DFT results

Formula  Space group  Case  Method  Remark  Result
gas-phase EI fragmentation HfF<sub>2</sub>Cl<sub>2</sub> + e⁻ → [HfF<sub>2</sub>Cl]⁺ + Cl + 2e⁻  -  -  ωB97M-V//ωB97X-D3(BJ)  not checked against measurements  thermochemical threshold at 0 K 13.22 eV
gas-phase dissociative ionization e⁻ + HfCl3(OPh) → HfCl2(OPh) + Cl⁺ + 2 e⁻  -  -  B2GP-PLYP-D3(BJ)//ωB97X-D3(BJ)  not checked against measurements  thermochemical threshold at 0 K 18.21 eV
orthorhombic NiSi  Pnma  N<sub>i</sub>, in equilibrium with N<sub>2</sub> at 1 bar, compound phases excluded  r2SCAN+rVV10 on rescaled r2SCAN geometries  not checked against measurements  log₁₀ c<sub>eq</sub> (dissolved N atoms per host atom, T = 100 °C) -28.9; log₁₀ c<sub>eq</sub> (dissolved N atoms per host atom, T = 400 °C) -18.2; log₁₀ c<sub>eq</sub> (dissolved N atoms per host atom, T = 800 °C) -13.2
unsupported (001) thin film of brookite-phase TiO<sub>2</sub> with 6 cation layers  -  indices based on a 9.2 × 5.4 × 5.1 Å unit cell, +2% in-plane biaxial strain, no adsorbates  r2SCAN+rVV10  the same calculation in HSE06 missed its lab check; the k-mesh can miss a band edge  IP (bulk VBM, average of both sides) 7.49 eV
low-density amorphous SiO<sub>2</sub>  -  one He atom, guest in the most stable position of one cell, its centre 3.09 Å from the nearest atom of the empty glass, nearest guest–host pair He–O at 3.10 Å  rev-vdW-DF2 on r2SCAN+rVV10 geometries  not checked against measurements; the glass is a bond-switching model  dissolution energy (referenced to the free gas, negative if favorable) -0.04 eV
amorphous In-Zn oxide (In:Zn = 1:3)  -  O atom (bonded to 1 In and 3 Zn at 1.94 to 2.24 Å), defect-free, quenched sample 3  r2SCAN  such values missed their lab check; a learned potential made the glass  oxygen-17 quadrupolar coupling C_Q -1.67 MHz; asymmetry parameter η of the electric field gradient tensor 0.21
bilayer of MoSSe (Se-Mo-S from the bottom) on MoSSe (S-Mo-Se from the bottom) sliding from AbA BcB to AbA CaC stacking  -  site letters run upward through the stack, cations lowercase and anions uppercase  r2SCAN+rVV10  this method missed its lab check  shear domain-wall width w from the Frenkel-Kontorova (FK) model 4.34 nm
ZrO<sub>2</sub>:Ta,N (P21/c monoclinic) with 12.5% cation-site Ta and 6.25% anion-site N  -  zero stress, one Zr<sub>28</sub>Ta<sub>4</sub>O<sub>60</sub>N<sub>4</sub> special quasirandom structure (SQS)  r2SCAN  not checked against measurements  one third of the trace of the optical dielectric tensor 5.18